Calculated properties

When an In atom (bonded to 6 O at 2.06 to 2.40 Å) in In-Ga-Zn oxide (amorphous, 3:1:1 metal atomic ratio) (defect-free, quenched sample 3) is calculated with LAK on r2SCAN geometries (remark: such values missed their lab check, which had only other elements; a learned potential made the glass), the ¹¹⁵In NMR quadrupolar coupling parameter C_Q is -239 MHz.
We ran HSE06 on r2SCAN geometries on an In atom (bonded to 6 O; 2.79 Å from the defect) at interstitial H (charge -1; as a hydroxyl; nearest metals In at 2.6 Å, In at 2.7 Å, In at 2.8 Å, In at 2.9 Å and In at 2.9 Å) in amorphous In2O3 (remark: such values missed their lab check, which had only other elements; a learned potential made the glass; it may ionize in a larger cell; metals trap two of the electrons, and in HSE06 such forms are almost never as stable as charge +1; includes a lasting rearrangement of the glass) and found that its ¹¹⁵In NMR quadrupolar coupling parameter C_Q is 188 MHz.
We ran r2SCAN on an In atom (bonded to 6 O at 2.10 to 2.26 Å) in amorphous In-Ga-Zn oxide (In:Ga:Zn = 1:3:2) (defect-free, quenched sample 2) (remark: such values missed their lab check, which had only other elements; a learned potential made the glass) and found that its ¹¹⁵In NMR quadrupolar coupling parameter C_Q is -156 MHz and its electric-field-gradient (EFG) asymmetry η is 0.45.
When an In atom (bonded to 5 O; 3.48 Å from the defect) at interstitial H (charge -1; as H on metal; nearest metals Ga at 1.8 Å, Zn at 1.8 Å, Zn at 2.0 Å, Ga at 2.7 Å and In at 3.5 Å) in melt-quenched amorphous InGaZnO4 (quench rate 270 K/ps) is calculated with r2SCAN (remark: such values missed their lab check, which had only other elements; a learned potential made the glass; usually not the lowest form at this charge), the ¹¹⁵In NMR quadrupolar coupling parameter C_Q is -190 MHz and the electric-field-gradient (EFG) asymmetry η is 0.58.
We ran r2SCAN on an In atom (bonded to 4 O and 1 H; to 5 O without the defect; 2.23 Å from the defect) at an O vacancy holding two H (charge +2; as one H on metal and a hydroxyl; the missing O was bonded to 2 In, 1 Ga and 1 Zn; nearest metals In at 2.1 Å, Zn at 2.2 Å, In at 2.2 Å, Ga at 2.4 Å and Ga at 3.7 Å) in amorphous In-Ga-Zn oxide (In:Ga:Zn = 10:1:1) (remark: such values missed their lab check, which had only other elements; a learned potential made the glass) and found that its ¹¹⁵In NMR quadrupolar coupling parameter C_Q is 270 MHz and its electric-field-gradient (EFG) asymmetry η is 0.26.
We ran HSE06 on r2SCAN geometries on an In atom (bonded to 6 O; to 5 O without the defect; 2.75 Å from the defect) at an O vacancy holding two H (charge +2; as one H on metal and a hydroxyl; the missing O was bonded to 1 In and 3 Zn; nearest metals Zn at 1.8 Å, In at 2.0 Å, Zn at 2.4 Å, Zn at 2.4 Å and In at 3.6 Å) in In-Ga-Zn oxide (amorphous, 5:1:6 metal atomic ratio) (remark: such values missed their lab check, which had only other elements; a learned potential made the glass; includes a lasting rearrangement of the glass) and found that its ¹¹⁵In NMR quadrupolar coupling parameter C_Q is 117 MHz.
We ran LAK on r2SCAN geometries on an In atom (bonded to 6 O at 2.14 to 2.32 Å) in a-In-Zn-O (cation ratio In:Zn = 1:1) (defect-free, quenched sample 4) (remark: such values missed their lab check, which had only other elements; a learned potential made the glass) and found that its ¹¹⁵In NMR quadrupolar coupling parameter C_Q is -99 MHz.
We ran HSE06 on r2SCAN geometries on an In atom (bonded to 7 O; 3.54 Å from the defect) at interstitial H (charge -1; as H on metal; nearest metals Ga at 1.7 Å, In at 1.9 Å, In at 3.0 Å, Ga at 3.0 Å and In at 3.2 Å) in In-Ga-Zn oxide (amorphous, 2:1:2 metal atomic ratio) (remark: such values missed their lab check, which had only other elements; a learned potential made the glass; usually not the lowest form at this charge) and found that its ¹¹⁵In NMR quadrupolar coupling parameter C_Q is -147 MHz.
We ran LAK on r2SCAN geometries on an In atom (bonded to 4 O; to 5 O without the defect; 2.16 Å from the defect) at an O vacancy (charge +2; the missing O was bonded to 4 In; nearest metals In at 2.2 Å, In at 2.2 Å, In at 2.7 Å, In at 3.4 Å and In at 3.7 Å) in In-Ga-Zn oxide (amorphous, 4:1:1 metal atomic ratio) (remark: such values missed their lab check, which had only other elements; a learned potential made the glass; includes a lasting rearrangement of the glass) and found that its ¹¹⁵In NMR quadrupolar coupling parameter C_Q is 186 MHz.
We ran r2SCAN on an In atom (bonded to 6 O at 2.09 to 2.54 Å) in a-In-Zn-O (cation ratio In:Zn = 1:2) (defect-free, quenched sample 2) (remark: such values missed their lab check, which had only other elements; a learned potential made the glass) and found that its ¹¹⁵In NMR quadrupolar coupling parameter C_Q is -172 MHz and its electric-field-gradient (EFG) asymmetry η is 0.81.
When an In atom (bonded to 6 O; 3.65 Å from the defect) at an O vacancy holding one H (charge -1; as H on metal; the missing O was bonded to 3 In and 1 Zn; nearest metals Ga at 1.6 Å, In at 1.7 Å, In at 2.4 Å, Zn at 3.0 Å and In at 3.6 Å) in In-Ga-Zn oxide (amorphous, 2:1:1 metal atomic ratio) is calculated with r2SCAN (remark: such values missed their lab check, which had only other elements; a learned potential made the glass; metals trap two of the electrons, and in HSE06 such forms are almost never as stable as charge +1), the ¹¹⁵In NMR quadrupolar coupling parameter C_Q is -124 MHz and the electric-field-gradient (EFG) asymmetry η is 0.78.
When an In atom (bonded to 5 O; 3.93 Å from the defect) at interstitial H (charge -1; as a hydroxyl; nearest metals Ga at 2.4 Å, Ga at 2.5 Å, In at 2.6 Å, Ga at 2.7 Å and In at 2.9 Å) in amorphous In-Ga-Zn oxide (In:Ga:Zn = 1:4:1) is calculated with r2SCAN (remark: such values missed their lab check, which had only other elements; a learned potential made the glass; metals trap two of the electrons, and in HSE06 such forms are almost never as stable as charge +1; includes a lasting rearrangement of the glass), the ¹¹⁵In NMR quadrupolar coupling parameter C_Q is 217 MHz and the electric-field-gradient (EFG) asymmetry η is 0.34.
We ran r2SCAN on an In atom (with a share of the trapped electrons; neighbours O at 2.20, 2.21, 2.31, 2.34 and 2.39 Å; nearest metal Zn at 2.95 Å; 2.98 Å from the defect) at interstitial H (charge -1; as a hydroxyl; nearest metals Zn at 2.4 Å, Zn at 2.4 Å, Zn at 2.5 Å, Ga at 2.8 Å and In at 3.0 Å) in amorphous In-Ga-Zn oxide (In:Ga:Zn = 1:1:2) (remark: such values missed their lab check, which had only other elements; a learned potential made the glass; it may ionize in a larger cell; metals trap two of the electrons, and in HSE06 such forms are almost never as stable as charge +1; the sign means little, as η is near 1) and found that its ¹¹⁵In NMR quadrupolar coupling parameter C_Q is -124 MHz and its electric-field-gradient (EFG) asymmetry η is 0.95.
When an In atom (bonded to 5 O and 1 H; to 5 O without the defect; 1.85 Å from the defect) at an O vacancy holding one H (charge +1; as H on metal; the missing O was bonded to 2 In and 1 Ga; nearest metals In at 1.8 Å, In at 2.0 Å, Ga at 2.8 Å, In at 3.6 Å and Ga at 3.7 Å) in a-In-Ga-O (cation ratio In:Ga = 1:1) is calculated with HSE06 on r2SCAN geometries (remark: such values missed their lab check, which had only other elements; a learned potential made the glass; includes a lasting rearrangement of the glass), the ¹¹⁵In NMR quadrupolar coupling parameter C_Q is -249 MHz.
We ran r2SCAN on an In atom (bonded to 6 O; to 5 O without the defect; 3.38 Å from the defect) at an O vacancy holding one H (charge +1; as H on metal; the missing O was bonded to 3 In and 1 Ga; nearest metals Ga at 1.7 Å, In at 2.2 Å, In at 2.5 Å, Ga at 3.3 Å and In at 3.4 Å) in a-In-Ga-O (cation ratio In:Ga = 3:1) (remark: such values missed their lab check, which had only other elements; a learned potential made the glass) and found that its ¹¹⁵In NMR quadrupolar coupling parameter C_Q is -243 MHz and its electric-field-gradient (EFG) asymmetry η is 0.81.
When an In atom (bonded to 6 O at 2.15 to 2.28 Å) in amorphous In-Ga-Zn oxide (In:Ga:Zn = 5:1:3) (defect-free, quenched sample 3) is calculated with LAK on r2SCAN geometries (remark: such values missed their lab check, which had only other elements; a learned potential made the glass; the sign means little, as η is near 1), the ¹¹⁵In NMR quadrupolar coupling parameter C_Q is -58 MHz.
We ran LAK on r2SCAN geometries on an In atom (bonded to 5 O and 1 H; to 6 O without the defect; 2.15 Å from the defect) at an O vacancy holding two H (charge 0; as two H on metals; the missing O was bonded to 4 In; nearest metals In at 1.9 Å, In at 2.2 Å, In at 2.4 Å, In at 2.4 Å and Ga at 3.4 Å) in In-Ga-Zn oxide (amorphous, 3:1:2 metal atomic ratio) (remark: such values missed their lab check, which had only other elements; a learned potential made the glass) and found that its ¹¹⁵In NMR quadrupolar coupling parameter C_Q is 215 MHz.
When an In atom (bonded to 5 O at 2.06 to 2.29 Å) in a-In-Zn-O (cation ratio In:Zn = 1:3) (defect-free, quenched sample 3) is calculated with HSE06 on r2SCAN geometries (remark: such values missed their lab check, which had only other elements; a learned potential made the glass), the ¹¹⁵In NMR quadrupolar coupling parameter C_Q is -207 MHz.
When an In atom (bonded to 5 O; 3.30 Å from the defect) at interstitial H (charge -1; as H on metal; nearest metals Ga at 1.8 Å, In at 1.9 Å, Ga at 2.8 Å, In at 3.1 Å and In at 3.3 Å) in In-Ga-Zn oxide (amorphous, 2:2:1 metal atomic ratio) is calculated with HSE06 on r2SCAN geometries (remark: such values missed their lab check, which had only other elements; a learned potential made the glass; usually not the lowest form at this charge), the ¹¹⁵In NMR quadrupolar coupling parameter C_Q is 265 MHz.